Simulation summary

Task: estimate the transition-state theory on HSE06-D3(BJ)//r2SCAN+rVV10 with a CCSD(T) cluster correction result for the reaction AsH3(g) → AsH2* + H* (dissociative adsorption) at the two atoms of the upper terrace's last dimer (bare Si and bare Si) on otherwise H-covered Si(001)-2×1 with rebonded SB steps (4.73 nm² cell) (remark: r2SCAN+rVV10 missed its lab check on barriers).
Answer: log10 of the rate of crossing the barrier in s⁻¹ (from the gas at 1 Torr, per free site, 400 °C) 1.8, log10 of the rate of crossing the barrier in s⁻¹ (from the gas at 1 Torr, per free site, 600 °C) 2.0, log10 of the rate of crossing the barrier in s⁻¹ (from the gas at 1 Torr, per free site, 800 °C) 2.1, log10 of the rate of crossing the barrier in s⁻¹ (from the gas at 1 Torr, per free site, 1000 °C) 2.3, log10 of the rate constant of crossing the barrier in s⁻¹ (from the adsorbed state, 400 °C) 8.7 and log10 of the rate constant of crossing the barrier in s⁻¹ (from the adsorbed state, 600 °C) 9.6

Task: estimate the transition-state theory on RPBE//r2SCAN+rVV10 result for the etch step (*O)2SiCl2 + HCl(g) → (*O)SiCl3 + *OH (HCl breaking the Si-O back bond; once the site has reacted with 1 HCl) on amorphous SiO₂ with a surface OH concentration of 4.1 × 10¹⁴ cm⁻² (Si center, neighbors before reaction O (1.60 Å), O (1.61 Å), Cl (2.03 Å) and Cl (2.04 Å), scission of the 1.61 Å bond, 1.45 nm² cell) (remark: r2SCAN+rVV10 missed its lab check on barriers; one patch of a glass that a learned potential made; one site of one small amorphous model; the surface is metastable, as it has a lower form).
Answer: log10 of the rate of crossing the barrier in s⁻¹ (from the gas at 1 Torr, per free site, 25 °C) -23.4, log10 of the rate of crossing the barrier in s⁻¹ (from the gas at 1 Torr, per free site, 250 °C) -12.5 and log10 of the rate of crossing the barrier in s⁻¹ (from the gas at 1 Torr, per free site, 600 °C) -6.6

Task: estimate the transition-state theory on r2SCAN+rVV10 result for the reaction GeH4(g) + Cl* → H* + GeH3Cl(g) (exchange with a surface group; the two bonds swap partners) at a surface Ge atom on Cl-covered Ge(001)-2×1 (2.56 nm² simulation cell) (remark: not checked against measurements).
Answer: log10 of the rate of crossing the barrier in s⁻¹ (from the gas at 1 Torr, per free site, 300 °C) -7.3, log10 of the rate of crossing the barrier in s⁻¹ (from the gas at 1 Torr, per free site, 400 °C) -5.8 and log10 of the rate of crossing the barrier in s⁻¹ (from the gas at 1 Torr, per free site, 500 °C) -4.6

Task: estimate the transition-state theory on r2SCAN+rVV10 result for the reaction Si2H6(g) → SiH3* + SiH3* (dissociative adsorption; SiH3 goes to the Ge atom and SiH3 to the Si atom) at two bonded surface atoms (bare Si and bare Ge) on otherwise hydrogen-covered silicon (110) surface (1.25 nm² simulation cell) (remark: this method missed its lab check on barriers).
Answer: log10 of the rate of crossing the barrier in s⁻¹ (from the gas at 1 Torr, per free site, 400 °C) 0.6, log10 of the rate of crossing the barrier in s⁻¹ (from the gas at 1 Torr, per free site, 600 °C) 0.8, log10 of the rate of crossing the barrier in s⁻¹ (from the gas at 1 Torr, per free site, 800 °C) 1.0, log10 of the rate of crossing the barrier in s⁻¹ (from the gas at 1 Torr, per free site, 1000 °C) 1.2, log10 of the rate constant of crossing the barrier in s⁻¹ (from the adsorbed state, 400 °C) 8.4 and log10 of the rate constant of crossing the barrier in s⁻¹ (from the adsorbed state, 600 °C) 9.2

Q: What does transition-state theory on rev-vdW-DF2//r2SCAN+rVV10 give for the reaction GeH4(g) → GeH3* + H* (dissociative adsorption) at the two atoms of one dimer (bare Si and bare Si) on clean Si0.25Ge0.75(001)-2×1 (2.51 nm² cell) (remark: r2SCAN+rVV10 missed its lab check on barriers; one random arrangement of the alloy)?
A: The log10 of the rate of crossing the barrier in s⁻¹ (from the gas at 1 Torr, per free site, 300 °C) is 1.8, the log10 of the rate of crossing the barrier in s⁻¹ (from the gas at 1 Torr, per free site, 400 °C) is 2.0, the log10 of the rate of crossing the barrier in s⁻¹ (from the gas at 1 Torr, per free site, 500 °C) is 2.1, the log10 of the rate constant of crossing the barrier in s⁻¹ (from the adsorbed state, 300 °C) is 9.0, the log10 of the rate constant of crossing the barrier in s⁻¹ (from the adsorbed state, 400 °C) is 9.5 and the log10 of the rate constant of crossing the barrier in s⁻¹ (from the adsorbed state, 500 °C) is 9.8.

Q: What does transition-state theory on HSE06-D3(BJ)//r2SCAN+rVV10 give for the ligand transfer F* + SiHCl(CH3)2 → H* + SiFCl(CH3)2, which hands H to the added Al atom (originally bonded to 5 F) on α-AlF₃(011̄2) carrying one AlF₃ adspecies (in-plane supercell area: 1.92 nm2) (remark: r2SCAN+rVV10 missed its lab check on barriers; a lower path may exist; the barrier may be largely the molecule's release from another site)?
A: The log10 of the rate of crossing the barrier in s⁻¹ (from the gas at 1 Torr, per free site, 150 °C) is -11.8, the log10 of the rate of crossing the barrier in s⁻¹ (from the gas at 1 Torr, per free site, 250 °C) is -9.6, the log10 of the rate of crossing the barrier in s⁻¹ (from the gas at 1 Torr, per free site, 350 °C) is -8.0, the log10 of the rate constant of crossing the barrier in s⁻¹ (from the adsorbed state, 150 °C) is -10.9, the log10 of the rate constant of crossing the barrier in s⁻¹ (from the adsorbed state, 250 °C) is -6.5 and the log10 of the rate constant of crossing the barrier in s⁻¹ (from the adsorbed state, 350 °C) is -3.5.

Q: What does transition-state theory on HSE06-D3(BJ)//r2SCAN+rVV10 give for the reaction CH3(g) + H* → CH4(g) (abstraction by a radical) at a surface Ga atom on H/GaN(0001) (three-quarters of the surface atoms H-terminated, A = 1.05 nm² per cell) (remark: r2SCAN+rVV10 missed its lab check on barriers)?
A: The log10 of the rate of crossing the barrier in s⁻¹ (from the gas at 1 Torr, per free site, 700 °C) is 3.0, the log10 of the rate of crossing the barrier in s⁻¹ (from the gas at 1 Torr, per free site, 900 °C) is 3.0, the log10 of the rate of crossing the barrier in s⁻¹ (from the gas at 1 Torr, per free site, 1100 °C) is 3.1, the log10 of the rate constant of crossing the barrier in s⁻¹ (from the adsorbed state, 700 °C) is 9.2, the log10 of the rate constant of crossing the barrier in s⁻¹ (from the adsorbed state, 900 °C) is 9.8 and the log10 of the rate constant of crossing the barrier in s⁻¹ (from the adsorbed state, 1100 °C) is 10.3.

Q: What does transition-state theory on r2SCAN+rVV10 give for the reaction SiH3CH3(g) → SiH2CH3* + H* (dissociative adsorption; SiH2CH3 goes to the Ge atom and H to the Si atom) at the two atoms of one dimer (bare Si and bare Ge) on clean Si₀.₇₅Ge₀.₂₅(001)-(2×1) surface of a layer commensurate with the silicon lattice (−1.0% in-plane strain) (2.36 nm² simulation cell) (remark: this method missed its lab check on barriers; one random arrangement of the alloy)?
A: The log10 of the rate of crossing the barrier in s⁻¹ (from the gas at 1 Torr, per free site, 400 °C) is 3.0, the log10 of the rate of crossing the barrier in s⁻¹ (from the gas at 1 Torr, per free site, 600 °C) is 2.8, the log10 of the rate of crossing the barrier in s⁻¹ (from the gas at 1 Torr, per free site, 800 °C) is 2.8, the log10 of the rate of crossing the barrier in s⁻¹ (from the gas at 1 Torr, per free site, 1000 °C) is 2.8, the log10 of the rate constant of crossing the barrier in s⁻¹ (from the adsorbed state, 400 °C) is 9.1 and the log10 of the rate constant of crossing the barrier in s⁻¹ (from the adsorbed state, 600 °C) is 9.9.

Task: estimate the transition-state theory on r2SCAN+rVV10 result for the reaction SiH3CH3(g) → SiH2CH3* + H* (dissociative adsorption) at the two atoms of one dimer (bare Si and bare Si) on clean Si(001)-2×1 with a single P atom immediately beneath the site (2.36 nm² simulation cell) (remark: this method missed its lab check on barriers).
Answer: log10 of the rate of crossing the barrier in s⁻¹ (from the gas at 1 Torr, per free site, 400 °C) 3.2, log10 of the rate of crossing the barrier in s⁻¹ (from the gas at 1 Torr, per free site, 600 °C) 2.9, log10 of the rate of crossing the barrier in s⁻¹ (from the gas at 1 Torr, per free site, 800 °C) 2.7, log10 of the rate of crossing the barrier in s⁻¹ (from the gas at 1 Torr, per free site, 1000 °C) 2.6, log10 of the rate constant of crossing the barrier in s⁻¹ (from the adsorbed state, 400 °C) 10.1 and log10 of the rate constant of crossing the barrier in s⁻¹ (from the adsorbed state, 600 °C) 10.6

Task: estimate the transition-state theory on r2SCAN+rVV10 result for the etch step CCl4(g) → CCl3 (near the surface, with no covalent bond to it) + Cl (on 3 Mo) (CCl4 breaking its C-Cl bond) on monolayer MoS2, with one top S in 16 missing (1.40 nm² cell) (remark: not checked against measurements; the path was followed in a higher electronic state).
Answer: log10 of the rate of crossing the barrier in s⁻¹ (from the gas at 1 Torr, per free site, 25 °C) 0.7, log10 of the rate of crossing the barrier in s⁻¹ (from the gas at 1 Torr, per free site, 250 °C) 1.2, log10 of the rate of crossing the barrier in s⁻¹ (from the gas at 1 Torr, per free site, 600 °C) 1.6, log10 of the rate constant of crossing the barrier in s⁻¹ (from the adsorbed state, 25 °C) 5.5, log10 of the rate constant of crossing the barrier in s⁻¹ (from the adsorbed state, 250 °C) 8.4 and log10 of the rate constant of crossing the barrier in s⁻¹ (from the adsorbed state, 600 °C) 9.9

Q: What does transition-state theory on ωB97M-V//r2SCAN+rVV10 give for the reaction O-SiMe2(NMe2)* + H2O → O-SiMe2(OH)* + HNMe2 (co-reactant's ligand exchange; following O-H* + SiMe2(NMe2)2 → O-SiMe2(NMe2)* + HNMe2; the grafted Si is bonded to one O of the surface) on hydroxylated m-HfO₂(1̄11), OH_t = 2.3 nm⁻² and OH_br = 2.3 nm⁻² (t = terminal, br = bridging) (1.31 nm² simulation cell) (remark: r2SCAN+rVV10 missed its lab check on barriers; a higher saddle may lie on the way; the barrier may be largely the molecule's release from another site)?
A: The log10 of the rate of crossing the barrier in s⁻¹ (from the gas at 1 Torr, per free site, 300 °C) is -11.5, the log10 of the rate of crossing the barrier in s⁻¹ (from the gas at 1 Torr, per free site, 400 °C) is -9.7, the log10 of the rate constant of crossing the barrier in s⁻¹ (from the adsorbed state, 100 °C) is -23.1, the log10 of the rate constant of crossing the barrier in s⁻¹ (from the adsorbed state, 200 °C) is -15.6, the log10 of the rate constant of crossing the barrier in s⁻¹ (from the adsorbed state, 300 °C) is -10.7 and the log10 of the rate constant of crossing the barrier in s⁻¹ (from the adsorbed state, 400 °C) is -7.3.

Task: estimate the transition-state theory on RPBE//r2SCAN+rVV10 result for the reaction HCl(g) → Cl* + H* (dissociative adsorption) at the two atoms of one dimer (bare As and bare As) on clean GaAs(001)-β2(2×4) (the dimer is a top one, 2.55 nm² cell) (remark: r2SCAN+rVV10 missed its lab check on barriers; the saddle may be that of another motion).
Answer: log10 of the rate of crossing the barrier in s⁻¹ (from the gas at 1 Torr, per free site, 400 °C) -4.7, log10 of the rate of crossing the barrier in s⁻¹ (from the gas at 1 Torr, per free site, 550 °C) -3.3, log10 of the rate of crossing the barrier in s⁻¹ (from the gas at 1 Torr, per free site, 700 °C) -2.3, log10 of the rate constant of crossing the barrier in s⁻¹ (from an intermediate, 400 °C) -0.4, log10 of the rate constant of crossing the barrier in s⁻¹ (from an intermediate, 550 °C) 2.0 and log10 of the rate constant of crossing the barrier in s⁻¹ (from an intermediate, 700 °C) 3.7